Simulation summary

When KBaPSe₄ in Pnma is calculated with HSE06, the clamped-ion dielectric permittivity ε(∞) is 4.41, the RI is 2.10, the birefringence magnitude is 0.131, the R (below Eg) is 0.126 and the electronic polarisability is 27.5 Å³ per formula unit. We ran r2SCAN on Fe2C2N3H3F5 in C2/c and found that its N–H nearest-neighbor distance is 1.02 angstrom, its C–H nearest-neighbor distance is 1.08 angstrom, its C–N nearest-neighbor distance is 1.31 angstrom, its H–F nearest-neighbor distance is 1.75 angstrom and its Fe–F nearest-neighbor distance is 1.95 angstrom.